First-principles data

| Compound | System | Method | Remark | Passivation reaction energy (negative if exothermic) exchanging atoms with H2 molecules (Fermi level at mid-gap of amorphous InGaZnO4) [eV] |
|---|---|---|---|---|
| vacant O site with 2 additional H near the a-SiO₂/a-InGaZnO₄ interface (model #2) | 1.3 Å into the amorphous InGaZnO4 from interface 2 | HISS | one site in one model; a lower structure may be missing; the passivant doesn't stay bonded at the defect; an unsure charge correction; not checked against measurements | -3.53 |